Computed values

With rev-vdW-DF2, we obtain for AlH(CH2CHCH2) on the mixed aluminum/iridium-terminated IrAl (110) surface a Al-H bond length within the adsorbate of 2.01 Å.
With rev-vdW-DF2, we obtain for AlH(CH3)2Cl adsorbed on Al/Co-terminated CoAl(110) (remark: some starts fell apart, so it may be short-lived) a Al-H bond length within the adsorbate of 1.97 Å.